Computed values

Compound; Symmetry; System; Functional; Remark; Result
monoclinic NbScO4; C2/m, monoclinic; -; DFT (PBEsol); -; compression modulus 165 GPa
orthorhombic RuNb3; Immm, orthorhombic; -; r²SCAN+SOC; -; calculated bandgap energy 0.00 eV
B19 PtV; -; -; WC; doubtful: the average over energy may be far from the value at the Fermi level itself, and can even change the other way; D(E) averaged from about 0.2 eV below to about 0.2 eV above E_F 0.980 states/eV per atom
Ag4I3Cl; Pm-3m; -; DFT (PBEsol); -; "G_VRH 13.19 GPa; Young's modulus (Voigt–Reuss–Hill average) 36.30 GPa; Γ-point frequency of the computational cell's topmost phonon branch 122.8 cm⁻¹; Poisson's ratio (Voigt–Reuss–Hill average) 0.376; longitudinal acoustic velocity (polycrystalline average) 3.092 km/s; transverse sound velocity v_t of the polycrystalline aggregate 1.379 km/s"
rhombohedral ScFrSe2; R-3m, rhombohedral; -; DFT (r2SCAN); without LO-TO splitting; maximum zone-center phonon frequency (no LO-TO splitting) 265 cm⁻¹
triclinic Al2AgCuC2O2Cl8; P1, triclinic; +0.75% uniaxial deformation along [010]; r²SCAN+D3(BJ); -; average volume per atom 23.7 Å^3/atom
monoclinic HgCdSeTe; Pm, monoclinic; -; hybrid DFT (HSE06); -; E_f -0.47 eV per atom
monoclinic Sr2N2F; C2/c, monoclinic; -; hybrid DFT (HSE06); -; calculated bandgap energy 0.00 eV